Computed values

formula	case	method	remark	In 3d core-level shift (CLS) from the mean In binding energy in the pristine film [eV]
low-density a-InGaZnO₄ (ρ = 5.53 g/cm³)	In atom (with a share of the trapped electrons; neighbours O at 2.13, 2.23 and 2.30 Å; nearest metal Zn at 2.82 Å; 4.48 Å from the defect) at interstitial H (charge -1; as a hydroxyl; nearest metals Zn at 2.3 Å, Zn at 2.4 Å, Ga at 3.0 Å, In at 3.0 Å and Zn at 3.0 Å)	HSE06 ΔSCF on r2SCAN geometries	not checked against measurements; a learned potential made the glass; metals trap two of the electrons, and in HSE06 such forms are almost never as stable as charge +1; includes a lasting rearrangement of the glass; without the cell's charged background, about 0.2 eV higher per unit of positive charge	-0.52